Sc2GaN3 [I4/mmm], uniaxial [001] strain of -1.5% / DFT (PBEsol) / hole mass (harmonic mean over directions): 0.352 m_e / shear modulus (Hill average): 146.7 GPa / Young's modulus (Hill average): 359.0 GPa / elastic constant C11: 408.3 GPa / elastic constant C12: 66.00 GPa
Ga3P2As [I-4m2] / DFT (PBEsol) / hole mass (harmonic mean over directions): 0.166 m_e / shear modulus (Hill average): 49.59 GPa / Young's modulus (Hill average): 123.1 GPa / elastic constant C11: 154.6 GPa / elastic constant C12: 27.45 GPa
B1 barium sulfide, biaxially strained by +0.5% in the (001) plane / r2SCAN meta-GGA / hole mass (harmonic mean over directions): 0.630 m_e / energy relative to the unstrained cell: 0.466 meV/atom / mean in-plane stress, positive in tension: 0.544 GPa
sphalerite zinc telluride / GLLB-SC / hole mass (harmonic mean over directions): 0.214 m_e; vs experiment: hole mass = 0.6 m_e (zinc blende, single value)
iridium trifluoride (IrF3) [R-3c] / GLLB-SC / hole mass (harmonic mean over directions): 2.961 m_e
CsCl-type cesium bromide [Pm-3m], external pressure of 8 GPa / DFT (PBEsol) / hole mass (harmonic mean over directions): 0.689 m_e / shear modulus (Hill average): 23.52 GPa / Young's modulus (Hill average): 61.34 GPa / elastic constant C11: 69.63 GPa / elastic constant C12: 43.43 GPa; vs experiment: CsBr (CsCl type, Pm-3m) at ambient pressure: C11 = 30.63 GPa (single crystal, 298 K); CsBr (Pm-3m) at ambient pressure: shear modulus = 8.8 GPa, Young's modulus = 22 GPa, C12 = 7.8 GPa (single crystal, 298 K, adiabatic)
CaAlSiH [P3m1], biaxially strained by -2% in the (0001) plane / revPBE+D3(BJ) / hole mass (harmonic mean over directions): 0.277 m_e / energy relative to the unstrained cell: 8.381 meV/atom / mean in-plane stress, positive in tension: -4.245 GPa
Al2PSb [P-4m2], +1.5% uniaxial strain along [001] / LAK / hole mass (harmonic mean over directions): 0.264 m_e / energy relative to the unstrained cell: 1.461 meV/atom / uniaxial stress, positive in tension: 1.249 GPa
HfSiC2 [R3m], biaxially strained by -2.4% in the (0001) plane / SCAN (remark: doubtful) / hole mass (harmonic mean over directions): 1.103 m_e
zinc-blende cadmium telluride, uniaxial [001] strain of -1.5% / PBEsol+D3(BJ) / hole mass (harmonic mean over directions): 0.137 m_e; vs experiment: unstrained CdTe (zincblende, F-43m): hole mass = 0.66 m_e
thallium hexafluorosilicate (Tl2SiF6) [Fm-3m], in the unit cell of K2SiF6 / DFT (PBEsol) / hole mass (harmonic mean over directions): 1.005 m_e
CsHgF3 [Pm-3m], in the unit cell of CsCdF3 / r2SCAN meta-GGA (remark: doubtful) / hole mass (harmonic mean over directions): 0.809 m_e
c-boron nitride / DFT-LDA / hole mass (harmonic mean over directions): 0.525 m_e
wurtzite CdSe [P63mc], at 4 GPa / DFT (PBE) / hole mass (harmonic mean over directions): 0.192 m_e; vs experiment: CdSe (P63mc) at ambient pressure: hole mass = 0.6 m_e (density-of-states)
cubic boron arsenide [F-43m] / DFT (PBE) / hole mass (harmonic mean over directions): 0.235 m_e
antifluorite K2Se [Fm-3m], on the lattice of K2S / DFT (PBEsol) (remark: doubtful) / hole mass (harmonic mean over directions): 2.487 m_e